Computed values

Task: estimate the MACE-MPA-0 (machine-learned potential) result for HfZrBa2O6 (P4/mmm) (P4/mmm starting geometry).
Answer: volume 15 Å³ per atom

Task: estimate the DFT (PBEsol) result for tetragonal rutile VO2 (in the ferromagnetic phase).
Answer: calculated band gap 0.0 eV
Experimentally, VO2 (monoclinic M) has a band gap of 0.7 eV (approximate, insulating low-temperature phase).